Simulation summary

tetragonal SmBi₂O₄Cl (P4/mmm)
functional: r²SCAN+rVV10
remark: 4f moments left out
net magnetic moment μ: 0.00 μ_B/atom

monoclinic Tl₂Pt₃SeS₃ (Pm)
functional: r²SCAN+rVV10
net magnetic moment μ: 0.00 μ_B/atom

orthorhombic MnNi₅Pd₂ (Immm)
functional: PBE
net magnetic moment μ: 0.97 μ_B/atom

cubic ScNi₃Be (Pm3̄m)
functional: r2SCAN
net magnetic moment μ: 0.00 μ_B/atom

tetragonal CaMnAsF (P4/nmm)
functional: r2SCAN
net magnetic moment μ: 0.00 μ_B/atom

rhombohedral Li₃V₅O₈ (R3̄m)
functional: r2SCAN
remark: the magnetic order is undecided
net magnetic moment μ: 0.10 μ_B/atom

orthorhombic dithallium tritelluride (Immm)
functional: r²SCAN+rVV10
net magnetic moment μ: 0.00 μ_B/atom

monoclinic Ni₃Al₂O₈ (C2/m)
functional: r²SCAN+U
net magnetic moment μ: 0.15 μ_B/atom

monoclinic sodium beryllium fluoroborate (P2₁)
functional: r2SCAN
net magnetic moment μ: 0.00 μ_B/atom

hexagonal CsNbSe₃ (P6₃mc)
functional: r²SCAN+rVV10
net magnetic moment μ: 0.00 μ_B/atom

rhombohedral CaTcO₃ (R3̄c)
functional: r2SCAN
net magnetic moment μ: 0.00 μ_B/atom

orthorhombic sodium iron phosphate (Pnma)
functional: r²SCAN+U
net magnetic moment μ: 0.00 μ_B/atom

tetragonal Sr₄MnO₆ (I4/mmm)
functional: r2SCAN
net magnetic moment μ: 0.00 μ_B/atom

tetragonal FeRh₄ (I4/m)
functional: r2SCAN
net magnetic moment μ: 0.00 μ_B/atom

orthorhombic Na₃WN₃ (Aem2)
functional: r2SCAN
net magnetic moment μ: 0.00 μ_B/atom

K2TeO3 (P-3)
functional: r2SCAN
net magnetic moment μ: 0.00 μ_B/atom

orthorhombic VFe₂B₂ (Cmmm)
functional: r2SCAN
net magnetic moment μ: 0.00 μ_B/atom

rhombohedral Ca₂LuSbO₆ (R3)
functional: r²SCANh
net magnetic moment μ: 0.00 μ_B/atom

monoclinic SrPt₂As₂ (P2₁/c)
functional: r2SCAN
net magnetic moment μ: 0.00 μ_B/atom

hexagonal Mo₂Mn₃Al (P6₃/mmc)
functional: r2SCAN
remark: the magnetic order is undecided
net magnetic moment μ: 0.00 μ_B/atom

trigonal SrGe₃As₂O₁₂ (P3̄)
functional: HSE06
net magnetic moment μ: 0.00 μ_B/atom

trigonal Ca₆N (P3̄m1)
functional: r²SCAN+rVV10
net magnetic moment μ: 0.04 μ_B/atom

rhombohedral Zr₂Re₃Co (R3̄m)
functional: r2SCAN
net magnetic moment μ: 0.34 μ_B/atom

monoclinic Li₂GeWO₆ (C2)
functional: r2SCAN
net magnetic moment μ: 0.00 μ_B/atom